DFT results

Y3InGa3AlN8 [Pm] / DFT-PBE / hole mass (harmonic mean over directions) 2.185 m_e / energy of mixing from In4Ga3AlN8 and Y4Ga3AlN8 in the Pm structure 2.441 meV/atom
Na2CuO2 [Immm], (010) slab, film thickness 6.8 Å / DFT-r2SCAN / density of states within about 0.2 eV of the Fermi level 0.141 states/eV per atom / spin polarisation near the Fermi level 99.39 % / largest spin moment on one atom 0.584 μB
Hf3ZrO8 [Pmm2], V_Hf× defect (site 1 of 2), supercell of 24 atoms / DFT-PBEsol / mean outward shift of the defect site's first shell of neighbours 0.275 Å / largest shift of a host atom 0.364 Å
L10 AuCu [P4/mmm], Ni substituting for Cu, 1 in 16 / PET-OMat-S (machine-learned potential) / substitution energy 0.29 eV
α-cristobalite-like CO2 [P41212], (100) surface, 10.2 Å film / DFT-r2SCAN / surface energy -0.45 J/m²
Zr2CN [R-3m], (10-10) slab, film thickness 4.7 Å / DFT-PBEsol / surface energy 3.44 J/m²
Mn9InGa2 [P-62m] / DFT-PBE (remark: doubtful: it includes the strain energy of another functional's geometry) / energy of formation 0.19 eV per atom
K2SnGeSb2 [P3m1] / PBE0 / theoretical widest gap near the Fermi level 1.004 eV / theoretical gap between filled and empty levels 1.004 eV